Simulation summary

ωB97M-V//ωB97X-D3(BJ) run on gaseous IrBr4⁺, singlet, cation of: iridium tetrabromide finished: electronic energy of the triplet relative to the singlet = 0.48 eV
HSE06 on r2SCAN geometries run on amorphous In-Ga oxide (In:Ga = 2:1), O atom (bonded to 4 In; 3.70 Å from the defect) at an O vacancy (charge +2; the missing O was bonded to 3 In and 1 Ga; nearest metals Ga at 2.1 Å, In at 2.4 Å, In at 2.6 Å, Ga at 3.2 Å and In at 3.3 Å) (remark: such values missed their lab check; a learned potential made the glass) finished: quadrupole coupling C_Q of ¹⁷O = 3.11 MHz
scalar-relativistic Hartree-Fock run on isolated neutral S–Sr atom pair, lowest state found, referenced to the free atoms (remark: not checked against measurements) finished: interaction energy (0.5 Å apart) = 1199.3 eV, interaction energy (0.6 Å apart) = 681.5 eV, interaction energy (0.7 Å apart) = 426.0 eV, interaction energy (0.8 Å apart) = 282.3 eV, interaction energy (0.9 Å apart) = 190.5 eV, interaction energy (1 Å apart) = 128.3 eV
r2SCAN run on Fd-3m Ge with [Ga_Ge] = 1.4×10²¹ cm⁻³ (3.12% of lattice sites), periodic arrangement of neutral dopant atoms, undoped bulk r2SCAN cell dimensions, without spin-orbit coupling, E_CBM evaluated at L (remark: not checked against measurements) finished: dopant scattering potential for holes (rms matrix element times cell volume, between states 0.78 Å⁻¹ apart and 0.40 eV from the band edge) = 72 eV Å³
rev-vdW-DF2 run on the reaction Mo(CH2CHCH2)* + O* → Mo(CH2CCH2)* + OH* on Mo(321) finished: C-H distance in the transition state (breaking bond) = 1.46 Å, H-O distance in the transition state (forming bond) = 1.23 Å, magnitude of the transition state's imaginary frequency (rigid slab) = 1441 cm-1, net Bader charge on the adsorbate in the transition state = -1.42 e, zero-point correction to the forward barrier = -0.16 eV
ωB97M-V//r2SCAN+rVV10 run on SiH(NMe2)3 adsorbed on a free monolayer of h-BN, molecular adsorption, coverage 0.74 nm⁻² (remark: not checked against measurements) finished: adsorption energy (negative if bound) = -0.66 eV
r2SCAN with spin–orbit coupling + Boltzmann transport with a constant mean free path run on LiHg3 [P6_3/mmc, hexagonal], relaxed using the r2SCAN functional (remark: the same calculation in r2SCAN missed its lab check) finished: ordinary weak-field Hall coefficient at 295 K (negative if electron-like) (field along a) = -1.15 ×10⁻¹⁰ m³/C, ordinary weak-field Hall coefficient at 295 K (negative if electron-like) (field along c) = -0.411 ×10⁻¹⁰ m³/C, ordinary weak-field Hall coefficient at 295 K (negative if electron-like) (averaged over directions) = -0.901 ×10⁻¹⁰ m³/C
PBEsol at r2SCAN's lattice run on alpha-quartz SiO2 [P3221], B on Si's site next to a vacancy of O, charge 0, C1 symmetry, local vibrational mode: the 3rd highest of 4, in a phonon gap (remark: its lab check passed, but had no case like this) finished: harmonic wavenumber = 906 cm-1
ωB97M-V//ωB97X-D3(BJ) run on gaseous PH(NMe2)⁻, anion of: (dimethylamido)hydridophosphorus finished: ground-state spin multiplicity = 1
rev-vdW-DF2 run on *Al(C2H5)2Cl → *Al(C2H5)2 + *Cl on theta-CuAl2(001) (Al-terminated) (remark: this method puts whole depositions too far uphill) finished: reaction energy (each species adsorbed separately) = 0.31 eV
r2SCAN + Kubo-Greenwood on PBEsol geometries run on Al3Zr [Pm-3m, cubic], randomly located aluminum vacancy defects (V_Al), mean over directions with stationary atoms, defect-to-lattice-site ratio 5.8:100, or 8% of the aluminum positions (remark: not checked against measurements) finished: residual resistivity = 36.0 μΩ cm, residual resistivity per defect concentration = 6.2 μΩ cm per % of sites
r2SCAN run on a-Ga-Zn-O (cation ratio Ga:Zn = 1:2), O atom (bonded to 2 Ga and 1 Zn; 3.39 Å from the defect) at an O vacancy (charge 0; the missing O was bonded to 4 Zn; nearest metals Zn at 1.5 Å, Zn at 1.5 Å, Zn at 1.8 Å, Ga at 2.9 Å and Zn at 3.0 Å) (remark: such values missed their lab check; a learned potential made the glass) finished: quadrupole coupling C_Q of ¹⁷O = 5.31 MHz, field-gradient asymmetry η = 0.26
HSE06-D3(BJ)//r2SCAN+rVV10 run on amorphous Ta2O5 film surface with an areal OH density of 4.7/nm², reaction HfCp(NMe2)3 → Hf(C5H5)(NMe2)2* + NMe2* (HfCp(NMe2)3 = (cyclopentadienyl)tris(dimethylamido)hafnium), 1.27 nm² of surface per supercell (remark: not checked against measurements; one patch of a glass that a learned potential made; the slab has a lower form) finished: reaction energy (from the separated reactants to the adsorbed products) = -2.19 eV
r2SCAN with HSE06 band edges run on ordered Hf0.5Zr0.5O2 [Cmmm, orthorhombic], Ti interstitial defect (Ti_{i}), best-case growth conditions for incorporation, μ_Ti = -0.28 eV with the elemental standard state as zero (remark: a lower state may be missing; the host itself is unstable; the chemical potentials are unsure; not checked against measurements) finished: formation energy with Fermi level at valence band top (charge +3) = -9.95 eV, formation energy with Fermi level at valence band top (charge +2) = -6.38 eV, formation energy with Fermi level at valence band top (charge +1) = -2.17 eV, formation energy with Fermi level at valence band top (charge 0) = 2.53 eV, formation energy with Fermi level at valence band top (charge -1) = 7.24 eV, formation energy with Fermi level at valence band top (charge -2) = 12.18 eV
LAK ΔSCF on r2SCAN geometries run on a-InGaZnO4 (cooling rate 270 K/ps), O atom (neighbours Ga at 1.87 Å (which has 4 O), Ga at 1.94 Å (5 O), Zn at 1.99 Å (6 O), Ga at 2.17 Å (4 O); 2.43 Å from the defect) at interstitial H (charge -1; as H on metal; nearest metals Ga at 1.6 Å, Ga at 2.2 Å, In at 2.2 Å, Ga at 2.8 Å and Zn at 3.0 Å) (remark: not checked against measurements; a learned potential made the glass; usually not the lowest form at this charge; without the cell's charged background, about 0.2 eV higher per unit of positive charge) finished: core-level O 1s binding-energy shift (relative to its element's mean in the defect-free film) = 0.17 eV
r2SCAN+rVV10 run on one Sb atom on a substrate-free 1T-HfSe2 single layer with an isolated Se vacancy in the upper atomic plane of Se (remark: not checked against measurements; may not be converged) finished: barrier to pass through the sheet from where it lands (from above) = 4.13 eV, barrier to pass through the sheet from where it lands (from below) = 1.20 eV
HSE06 ΔSCF on r2SCAN+rVV10 geometries run on monoclinic ZrO2(-111) hydroxylated to 4.5 bridged OH groups/nm², C atom (in C12H33HfN4; bonded to 3 H and C; one of 4 alike) of reacted Hf(NEtMe)4 (turned into C12H33HfN4 (with H from the slab, on O and Zr)), adsorbate coverage of 0.75 per nm² (remark: its lab check passed, but had no case like this; other products may be lower) finished: core-level C 1s binding energy (from the vacuum level of the adsorbate-free surface, calibrated to one measured line) = 289.28 eV
CCSD(T)//PBE0-D3(BJ) run on gas-phase reaction AlHCl2 → AlHCl + Cl (remark: not checked against measurements) finished: reaction enthalpy at 298 K = 490.0 kJ/mol
ωB97M-V//ωB97X-D3(BJ) run on the gas-phase dissociation CH2OMe⁺ → CH3OCH⁺ + H, parent molecule: methoxymethyl radical (remark: not checked against measurements) finished: dissociation energy at 0 K = 4.70 eV
optB86b-vdW on r2SCAN geometries run on W2C [P-31m, trigonal], Ag-for-W substitution (Ag_{W}), Δμ_i ≤ 0 and vacancy E_f ≥ 0 as the only bounds on the rich limits, no limits from other compounds (remark: not checked against measurements) finished: solution energy (W-rich, Ag from bulk Ag) = 2.44 eV, solution energy (C-rich, Ag from bulk Ag) = 2.36 eV
r2SCAN-D4//ωB97X-D3(BJ) run on gas-phase dissociation IrCp(C2Me2)(CO) → IrCp(CO) + MeC≡CMe, C2Me2: 2-butyne (remark: not checked against measurements; a ground state's spin is unsure) finished: bond dissociation energy at 0 K = 2.56 eV
r2SCAN + dilute-defect thermodynamics with r2SCAN vibrations run on Al5Mo [R-3c, rhombohedral], Al self-interstitial (Al_{i}), Al-Al split interstitial on the Al site, lowest-energy configuration found (remark: not checked against measurements) finished: log10 of the equilibrium concentration per lattice site at 400 °C (stoichiometric crystal) = -31.6, log10 of the equilibrium concentration per lattice site at 400 °C (0.2 at.% excess Al) = -30.9, log10 of the equilibrium concentration per lattice site at 400 °C (0.2 at.% excess Mo) = -33.8
PBEsol run on B-doped wurtzite Al0.75Sc0.25N with B on 8.33% of cation sites, (0001)-oriented film at 0% biaxial strain, single Al32Sc12B4N48 special quasirandom structure, monodomain (remark: the same calculation in r2SCAN+rVV10 missed its lab check) finished: piezoelectric constant d33,f of a clamped film (along its normal) = 10.82 pm/V
PBEsol run on β-Si3N4(0001) with surface densities of 6.0 nm⁻² for NH2 and 6.0 nm⁻² for NH, band of the rock of CH3 bonded to N (the 2nd highest in wavenumber of 3 such; 2 modes per cell) at the reacting site after the step N-H* + SiMe2(NMe2)2 → N-SiMe(NMe2)2* + CH4, computational cell 1.5 nm² in area (remark: such values missed their lab check in r2SCAN+rVV10; the product may have lower forms) finished: harmonic wavenumber (intensity-weighted mean) = 1115 cm-1
HSE06 ΔSCF run on SiO2 on Si0.75Ge0.25(001) strained to Si, Si atom (bonded to 1 O at 1.68 Å and 2 Si at 2.37 to 2.41 Å; 1.4 Å from the defect's centre; 0.6 Å into the Si0.75Ge0.25 from the interface) at an O vacancy (charge 0; 0.2 Å into the Si0.75Ge0.25 from the interface) in a stack (remark: atoms' shifts narrowly missed their lab check; one small model of the interface; the alloy is an ordered stand-in; the frozen core made Si's shifts 12% too large in test molecules) finished: core-level Si 2p binding-energy shift (relative to the same atom without the defect) = -0.67 eV
r2SCAN on HSE06 geometries run on alpha-Al2O3, Al vacancy next to a Si-for-Al substitution (V_{Al}–Si_{Al}), charge -1, spin 1/2, about C1 symmetry, nucleus: Al with 6 O at 1.83 to 1.97 Å, 1.87 Å from the atom with the most spin finished: quadrupole coupling eQVzz/h of ²⁷Al = -1.58 MHz, net spin on the atom (in its Voronoi cell) = -0.007 electrons
PBEsol run on interstitial C at the Σ3 (112)[1-10] symmetric tilt grain boundary in CsCl-type NiAl, 1.24 solute atoms per nm² (remark: not checked against measurements) finished: segregation energy from the same sort of site in bulk NiAl (negative if bound) (most stable site) = -1.16 eV
r2SCAN+rVV10 run on hydrogen-passivated (2×1) reconstruction of the germanium (001) surface, outside the reaction site, reaction SbH3(g) → SbH2* + H* (dissociative adsorption) at the two atoms of one dimer (bare Ge and bare Ge), slab model with a 2.56 nm² lateral cell finished: zero-point correction to the activation barrier (from the adsorbed state) = -0.05 eV, zero-point correction to the transition-state energy (relative to the separated reactants) = 0.00 eV, zero-point correction to the adsorption energy before reaction = 0.05 eV, zero-point correction to the reaction energy (from the separated reactants to the product) = 0.06 eV
r2SCAN+rVV10 run on wurtzite AlN with Mg on 16.7% of the cation sites and Ti on 16.7% of the cation sites, stress-free, one quasi-random Al32Mg8Ti8N48 cell, single domain (remark: this method missed its lab check) finished: piezoelectric constant d33 = 11.2 pm/V, piezoelectric constant d31 = -4.1 pm/V, piezoelectric constant d15 = -2.2 pm/V, piezoelectric constant d33,f of a clamped film (along c) = 7.33 pm/V
r2SCAN+rVV10 on rescaled r2SCAN geometries run on WN [Pm-3m, cubic], interstitial F (F_{i}) diffusion, host N pushed off its site and replaced by F in the relaxed initial state (remark: not checked against measurements; the lowest interstitial has a host atom off its site, which may take a high barrier to reach; in the undisturbed crystal it would dissolve less, bind to vacancies much more strongly and perhaps move faster; a lower path may have been missed; reaching this path from the most stable site may cost more) finished: migration barrier for diffusion in three dimensions (without zero-point energy) = 4.69 eV, migration barrier for diffusion in three dimensions (with zero-point energy from r2SCAN) = 4.72 eV
LDA on r2SCAN geometries run on ZnS [F-43m, cubic], coherent (111) twin boundary, rotation-type twin, biaxially compressed by 2% in the fault plane (remark: not checked against measurements) finished: fault energy = 3.1 mJ/m²
r2SCAN+rVV10 run on Al,Ga-codoped polar orthorhombic (Pca2_1) Hf0.5Zr0.5O2 with Al on 3.12% and Ga on 3.12% of the cation sites and compensating vacancies on 1.56% of the O sites, 0 GPa, one Hf15Zr15AlGaO63 quasirandom supercell, spatially uniform +P to −P switching, cross-plane oxygen motion through Pbcm finished: mean travel of the anions relative to the cations = 0.750 Å, effective charge of an anion over its travel = -2.02 e